Calculated properties

compound & system & method & remark & transition-state energy relative to the separated reactants [eV] & activation energy from the adsorbed state [eV] \\
\hline
amorphous SiO$_2$ surface bearing 4.1 OH groups per nm² & reaction O-[C4H12NSi]* + Ru(dmpd)2 → O-Ru(dmpd)* + [C4H12NSi]dmpd (Ru(dmpd)2 = bis(2,4-dimethylpentadienyl)ruthenium) at a full inhibitor layer of bis(dimethylamino)dimethylsilane (bound by SiMe2(NMe2)2 + H* → SiC4H12N* + C2H7N; 2.1 per nm²), 1.45 nm² supercell & ωB97M-V//r2SCAN+rVV10 & not checked against measurements; a higher saddle may lie on the way; a spectator ligand has slipped on or left its metal; one patch of a glass that a learned potential made; the slab has a lower form & 3.71 & 4.70 \\